{"compound": "PdAu2", "space_group": "R-3m", "system": "(10-11) surface, 8.6 Å film", "method": "DFT-HSE06", "theoretical band-gap energy [eV]": 0.00}
{"compound": "Al2MgGeN4", "space_group": "I-42m", "method": "DFT-r2SCAN", "theoretical band-gap energy [eV]": 3.95}
{"compound": "LaRhGa3", "space_group": "I4mm", "system": "(100) surface, 6.4 Å film", "method": "DFT-HSE06", "theoretical band-gap energy [eV]": 0.00}
{"compound": "TlNaO2(101) surface", "space_group": "I4_1/amd", "system": "8.5 Å thick film", "method": "DFT (LDA)", "theoretical band-gap energy [eV]": 1.07}